Calculated properties

reaction Ni(tmeda)Cl2* → NiCl2* + tmeda* on Al/Ni-terminated NiAl(110) precovered with 7.3 CH3 per nm², 1.64 nm² cell, tmeda: tetramethylethylenediamine; optB88-vdW//rev-vdW-DF2 (remark: the same calculation in rev-vdW-DF2 missed its lab check on clean surfaces' barriers; any barrier to entering the layer is left out; DFT didn't follow the whole path); apparent activation energy relative to the gas-phase reactant -0.46 eV
HfZrO4 in Pc, Al on Zr's site next to Ga on Hf's site, polar orthorhombic phase, Hf and Zr in alternate (001) planes, charge -1, spin 1/2, about C1 symmetry, nucleus: Hf with 7 O at 2.02 to 2.27 Å, 3.23 Å from the atom with the most spin; hybrid DFT (HSE06) (remark: this charge is never the stable one; the isotropic part lacks core polarization); ¹⁷⁷Hf principal hyperfine coupling constant (smallest in magnitude) -1.70 MHz; ¹⁷⁷Hf A-tensor eigenvalue of intermediate magnitude -1.71 MHz; principal component of A(¹⁷⁷Hf) with the largest absolute value -1.81 MHz
non-crystalline In-Ga oxide of metal composition In:Ga = 2:1, In atom (bonded to 5 O; 3.85 Å from the defect) at an O vacancy (charge +2; the missing O was bonded to 1 In and 2 Ga; nearest metals Ga at 2.6 Å, In at 2.7 Å, In at 2.9 Å, Ga at 2.9 Å and Ga at 3.5 Å); DFT (r2SCAN) (remark: such values missed their lab check, which had only other elements; a learned potential made the glass; includes a lasting rearrangement of the glass); ¹¹⁵In quadrupolar coupling constant C_Q 113 MHz; η (EFG) 0.67
4H-SiC (P63mc) with a substitutional V concentration of 1.3×10²¹/cm³ (2.78% of Si lattice sites), periodic neutral impurity centers of C1h symmetry, pseudo-cubic site with a first shell of 4 C, pristine r2SCAN lattice vectors, non-SOC calculation; LAK on r2SCAN geometries (remark: not checked against measurements; another form is close in energy, and other methods may prefer it); mean energy of the majority-spin V d level in the conduction band above the valence band edge 3.18 eV; bottom of the majority-spin V d level in the conduction band, above the valence band edge 2.68 eV; majority-spin V d CB resonance, upper edge above Ev 4.06 eV; occupation of the majority-spin V d level in the conduction band 0.0 %; V weight of the majority-spin V d level in the conduction band 53 %
hydroxylated β-Ga2O3(010) surface (initially 5.8 terminal OH nm⁻² and 5.8 bridging OH nm⁻²) at an adsorbed HF coverage of 2.9 nm⁻², removal of one surface atom as GaF3(g), surface area of 1.37 nm² per cell; RPBE//r2SCAN+rVV10 (remark: not checked against measurements; an upper bound; the starting surface has a lower form); lowest removal energy found among the sites, with any ligands supplied by the surface 3.10 eV
sapphire (aluminum(III) oxide), Cl dopant on an O site paired with a Ca dopant on an Al site, charge +1, spin 1/2, about C1 symmetry, nucleus: O with 4 Al at 1.84 to 1.98 Å, 2.76 Å from the atom with the most spin; r2SCAN on HSE06 geometries (remark: in a test radical the isotropic part was over 25% off the all-electron value); ¹⁷O isotropic hyperfine coupling constant -5.27 MHz; electron–nuclear dipolar coupling constant T for ¹⁷O (A∥ = A_iso + 2T) -5.39 MHz
magnesium monoxide, N dopant on an O site paired with a B dopant on a Mg site, charge 0, Cs symmetry, local vibrational mode: the 2nd highest of 4; HSE06 at r2SCAN's lattice (remark: its lab check passed, but had no case like this); harm. freq. 983 cm⁻¹
ceria (ceric oxide) in Fm-3m, #225, Ni dopant on a Ce site; DD-RSH-CAM (remark: less sure for a partly filled d or f shell; r2SCAN misplaces the host's 4f levels; this method missed its lab check); (1+/0) donor level above the valence band 2.02 eV; (1+/0) donor level below the conduction band 3.11 eV; (0/2-) transition level above the valence band 2.18 eV; (0/2-) transition level below the conduction band 2.95 eV